{"formula": "orthorhombic ordered In0.5Ga0.5TeH", "sg": "No. 25", "xc": "GGA-PBE", "density of electronic states g(E) within roughly 0.2 eV on either side of the Fermi level [states/eV per atom]": 0.269}
{"formula": "trigonal Ti2NbN3", "sg": "No. 164", "case": "(0001)-plane biaxial strain: -1.5%, cell clamped out of plane", "xc": "GGA-PBE", "remark": "doubtful", "energy relative to the unstrained structure [meV atom⁻¹]": 10.58}
{"formula": "tetragonal Hf2N", "sg": "No. 136", "xc": "GGA-PBEsol", "unit cell dimension a [Å]": 5.289, "c-axis lattice parameter [Å]": 3.221, "crystallographic density Dx [g/cm3]": 13.68, "mean nearest-neighbour (NN) spacing [Å]": 2.210, "minimum first-shell coordination distance d_min of N [Å]": 2.210, "d_max from N to its first coordination shell [Å]": 2.221}
{"formula": "trigonal Mg3Zn3S5Se", "sg": "No. 156", "case": "in the unit cell of Cd3Zn3S5Se", "xc": "HSE06@PBE", "calculated band-gap energy [eV]": 2.66}
{"formula": "trigonal SiNbAlC", "sg": "No. 164", "xc": "PET-OMat-S (machine-learned potential)", "formation energy [eV per atom]": 0.00}
{"formula": "rhombohedral ordered PbS0.25Se0.25Te0.5", "sg": "No. 160", "xc": "GGA-PBEsol", "formation energy [eV per atom]": -0.28}
{"formula": "hexagonal GaN", "case": "uniaxial [11-20] strain of +1%", "xc": "GGA-PBE", "calculated band-gap energy [eV]": 1.90, "lab value": "unstrained GaN (wurtzite, P63mc): band gap 3.44 eV (300 K)"}
{"formula": "rhombohedral K4ZnP2", "sg": "No. 166", "case": "+1% equibiaxial strain in (0001)", "xc": "GGA-PBEsol", "lattice strain Δd/d0 of the (0001) planes [%]": -0.343}